Calculated properties

PBEsol on HSE06 geometries run on theta-aluminium oxide in C2/m, substitutional silicon impurity at the aluminum site adjacent to a hydrogen interstitial, charge +1, spin 1/2, on the Al site with 4 O at a mean 1.77 Å, about C1 symmetry, nucleus: O with 1 Si at 1.66 Å and 2 Al at 1.91 to 1.96 Å, 2.16 Å from the atom with the most spin (remark: this charge is never the stable one; the sign means little, as η is near 1) finished: eQV_zz/h at the ¹⁷O nucleus = -3.68 MHz
r2SCAN on HSE06 geometries run on monoclinic zirconium oxide in P21/c, substitutional magnesium impurity at the zirconium site adjacent to a substitutional silicon impurity at the zirconium site, charge -1, spin 1/2, about C1 symmetry, nucleus: O with 2 Zr at 2.09 to 2.15 Å, with the most spin (remark: this charge is never the stable one) finished: eQV_zz/h at the ¹⁷O nucleus = -13.3 MHz, net unpaired spin inside the atomic Voronoi polyhedron = 0.799 electrons
DD-PBE0 on HSE06 geometries run on ferroelectric orthorhombic hafnium dioxide, substitutional nitrogen impurity at the oxygen site adjacent to a substitutional nitrogen impurity at the oxygen site, charge +3, spin 1/2, on the O site with 3 Hf at a mean 2.10 Å and the O site with 4 Hf at a mean 2.18 Å, about C1 symmetry, nucleus: O with 4 Hf at 2.14 to 2.28 Å, 4.39 Å from the atom with the most spin (remark: the electron may be partly the host's own; the sign means little, as η is near 1) finished: eQV_zz/h at the ¹⁷O nucleus = -0.63 MHz